Calculated properties

| Formula | Space group | Method | Remark | Enthalpy of formation [eV per atom] |
|---|---|---|---|---|
| tetragonal HfPt$_3$Zn$_2$ | P4/mmm, no. 123 | r²SCAN | doubtful: it relaxed to a cell whose proportions differ from the given one's by over 8% | -0.78 |
| rhombohedral Bi$_2$S$_4$Sr | R$\bar{3}$m, no. 166 | HSE06+D3(BJ) | - | -1.03 |